| formula | case | functional | remark | result |
|---|---|---|---|---|
| Rh self-diffusion along the coincidence interface of Rh(111) with β-Si3N4(0001) | matched at 25:3 surface cells, rotated by 30°, Si3N4 strained by 2% and 2% | PBEsol | the same calculation in r2SCAN missed its lab check; an idealized interface | activation energy for diffusion along [-101] (including any defect formation energy) 2.08 eV; activation energy for diffusion along [1-21] (including any defect formation energy) 2.08 eV; change in diffusion activation energy from bulk to boundary (direction of lowest activation energy) -2.00 eV |
| O diffusion along the coincidence interface of Rh(111) with Ta-terminated WC-type TaN(0001) | 16:13 surface unit cells, twist angle 13.9°, in-plane strain in TaN of 1.5% and 1.5% | r2SCAN | this method missed its lab check; an idealized interface | activation energy for diffusion along [-101] (including any defect formation energy) 2.50 eV; activation energy for diffusion along [1-21] (including any defect formation energy) 2.50 eV; change in diffusion activation energy from bulk to boundary (direction of lowest activation energy) 0.97 eV; lowest grain-boundary diffusion activation energy relative to bulk, including the segregation energy -2.72 eV |
| O diffusion in bulk bcc Mo | - | PBEsol | the same calculation in r2SCAN missed its lab check; the saddle lies below the minimum in this method, so it's no true barrier | Q = E_f + E_m (E_f = 0 if no defect must form) -0.07 eV |
| grain boundary diffusion of Zn along the Σ5 (210)[001] symmetric tilt grain boundary in fcc Cu | - | r2SCAN | this method missed its lab check | activation energy for diffusion along [1-20] (including any defect formation energy) 0.87 eV |
| Ru self-diffusion along the (21-31) twin boundary in hcp Ru | - | r2SCAN | this method missed its lab check | activation energy for diffusion along [-12-1-3] (including any defect formation energy) 2.37 eV; activation energy including any defect formation (in the plane, perpendicular to [-12-1-3]) 2.37 eV; change in diffusion activation energy from bulk to boundary (direction of lowest activation energy) -2.90 eV |
| Al self-diffusion along the coherent interface of Al(111) with Ti-terminated TiN(111) | 1:1 surface unit cells, twist angle 0°, in-plane strain in TiN of -5.6% and -5.6% | RPBE | the same calculation in r2SCAN missed its lab check; an idealized interface | activation energy for diffusion along [-101] (including any defect formation energy) 1.24 eV; activation energy for diffusion along [1-21] (including any defect formation energy) 1.24 eV |
| Pd diffusing along the Σ7 (321) grain boundary with symmetric tilt about [-111] in face-centred cubic Au | - | r2SCAN | this method missed its lab check; may depend on the cell's width | activation energy for diffusion along [1-45] (including any defect formation energy) 1.01 eV; change in diffusion activation energy from bulk to boundary (direction of lowest activation energy) -0.44 eV; lowest grain-boundary diffusion activation energy relative to bulk, including the segregation energy -0.40 eV |
| C diffusion along the coincidence interface of Rh(111) with Si-terminated 3C-SiC(111) | 4:3 surface unit cells, twist angle 30°, in-plane strain in SiC of 0.7% and 0.7% | RPBE | the same calculation in r2SCAN missed its lab check; an idealized interface | activation energy for diffusion along [-101] (including any defect formation energy) 1.31 eV; activation energy for diffusion along [1-21] (including any defect formation energy) 1.31 eV; change in diffusion activation energy from bulk to boundary (direction of lowest activation energy) -0.23 eV; lowest grain-boundary diffusion activation energy relative to bulk, including the segregation energy -0.60 eV |
| Al self-diffusion along the Σ7 (321)[-111] symmetric tilt grain boundary in fcc Al | - | PBEsol | the same calculation in r2SCAN missed its lab check | activation energy for diffusion along [-111] (including any defect formation energy) 0.76 eV; activation energy for diffusion along [1-45] (including any defect formation energy) 0.76 eV; change in diffusion activation energy from bulk to boundary (direction of lowest activation energy) -0.63 eV |
| diffusion of Ni in bulk bcc W | - | r2SCAN | this method missed its lab check | Q = E_f + E_m (E_f = 0 if no defect must form) 5.07 eV |
| grain boundary diffusion of Se along the Σ5 (310)[001] symmetric tilt grain boundary in fcc Ag | - | RPBE | the same calculation in r2SCAN missed its lab check; may depend on the cell's width | activation energy for diffusion along [001] (including any defect formation energy) 0.52 eV; change in diffusion activation energy from bulk to boundary (direction of lowest activation energy) -0.45 eV; lowest grain-boundary diffusion activation energy relative to bulk, including the segregation energy -0.87 eV |
| Cu self-diffusion along the coincidence interface of Cu(111) with Al-terminated α-Al2O3(0001) | 13:4 surface unit cells, twist angle 13.9°, in-plane strain in Al₂O₃ of -4.2% and -4.2% | r2SCAN | this method missed its lab check; an idealized interface; metastable, as the host can rebuild around the defect; the cell's two interfaces act on each other across the thin layer | activation energy for diffusion along [-101] (including any defect formation energy) 1.17 eV; activation energy for diffusion along [1-21] (including any defect formation energy) 1.17 eV; change in diffusion activation energy from bulk to boundary (direction of lowest activation energy) -0.79 eV |
| Cu self-diffusion along the coincidence interface of Cu(001) with TiN(001) | 13:9 surface unit cells, twist angle 33.7°, in-plane strain in TiN of 1.5% and 1.5% | r2SCAN | this method missed its lab check; an idealized interface | activation energy for diffusion along [110] (including any defect formation energy) 0.72 eV; activation energy for diffusion along [-110] (including any defect formation energy) 0.72 eV; change in diffusion activation energy from bulk to boundary (direction of lowest activation energy) -1.24 eV |
| Rh self-diffusion along the Σ5 (001) twist grain boundary in fcc Rh | - | PBEsol | the same calculation in r2SCAN missed its lab check | activation energy for diffusion along [310] (including any defect formation energy) 1.79 eV; activation energy for diffusion along [-130] (including any defect formation energy) 1.80 eV |
| Ru self-diffusion along the coincidence interface of Ru(0001) with β-Si3N4(0001) | 25:3 surface unit cells, twist angle 30°, in-plane strain in Si₃N₄ of 2.6% and 2.6% | r2SCAN | this method missed its lab check; an idealized interface | activation energy for diffusion along [2-1-10] (including any defect formation energy) 2.99 eV; activation energy for diffusion along [01-10] (including any defect formation energy) 2.99 eV; change in diffusion activation energy from bulk to boundary (direction of lowest activation energy) -2.28 eV |
| H atom migration along the coincidence-matched Rh(111)/TiN(111) heterointerface with N-terminated TiN | 16:13 surface unit cells, twist angle 13.9°, in-plane strain in TiN of -0.4% and -0.4% | PBEsol | the same calculation in r2SCAN missed its lab check; an idealized interface | activation energy for diffusion along [-101] (including any defect formation energy) 0.41 eV; activation energy for diffusion along [1-21] (including any defect formation energy) 0.41 eV; change in diffusion activation energy from bulk to boundary (direction of lowest activation energy) -0.08 eV; lowest grain-boundary diffusion activation energy relative to bulk, including the segregation energy -0.09 eV |